First-principles data

According to BEEF-vdW, cubic BaMgYTaO6 (space group F-43m) (on the lattice of BaMgLaTaO6) has a calculated smallest direct gap of 2.980 eV. At the DFT (r2SCAN) level, FeRuO4 (space group I41md) (on the lattice of FeSbO4) (remark: doubtful) shows a largest spin moment on one atom of 3.900 μB.